Simulation summary

We ran PBE+D3(BJ) on beta-GaS (+3% biaxial strain in the (0001) plane, other dimensions held) and found that its E(ε) − E(0) is 15.71 meV per atom and its avg. in-plane stress (+ = tension) is 3.643 GPa.

We ran HSE03 on ScCu3Al2O6 (C2/m) and found that its calculated energy gap is 3.36 eV.

We ran DFT-PBE on MnFePt (Fmm2) (on the lattice of MnFeNi) and found that its net magnetization is 0.00 μB per atom.

When ordered Zr0.5Ti0.5O2 (Pmn21) (+3% uniaxial strain along [100], other dimensions held) is calculated with rigid-ion Morse (force field), the E(ε) − E(0) is 13.05 meV per atom and the stress along the uniaxial loading direction (positive for tension) is 6.836 GPa.

We ran SCAN on the zirconium titanium platinum silicide Zr2TiPtSi4 (Pm) (-1% biaxial strain in the (100) plane) and found that its electronic density of states near the Fermi level (within about 0.2 eV) is 0.385 states/eV per atom.

When marcasite-type RuSb2 (+1.5% biaxial strain in the (100) plane) is calculated with DFT-PBEsol, the E(ε) − E(0) is 6.415 meV per atom and the avg. in-plane stress (+ = tension) is 3.273 GPa.

When the indium telluride In6Te7 (P21/m) is calculated with DFT-PBEsol, the V/N is 30.1 Å^3/atom.

When a 2D sheet of MoSTe (+2% uniaxial strain along a shortest lattice vector) is calculated with PBEsol+D3(BJ), the electron effective mass m* is 0.63 m_0.

When ScNb2AsS4 (P-3m1) is calculated with PET-OMat-S (machine-learned potential), the V/N is 20.0 Å^3/atom.

We ran DFT (LDA) on the magnesium cadmium zinc telluride MgCd2ZnTe4 (P3m1) and found that its hole eff. mass (directional harmonic avg.) is 0.224 m_0.

We ran DFT-r2SCAN on the cadmium sulfide CdS (P3m1) (+3% biaxial strain in the (0001) plane, other dimensions held) and found that its calculated min. direct gap is 1.342 eV. In the lab, unstrained CdS (P63mc) shows a band gap of 2.4 eV (bulk).

We ran PBE+D4 on LaSbN2Cl2 (Pmm2) (on the lattice of LaSbN2Br2) (remark: doubtful: the average over energy may be far from the value at the Fermi level itself, and can even change the other way) and found that its electronic density of states near the Fermi level (within about 0.2 eV) is 0.316 states/eV per atom.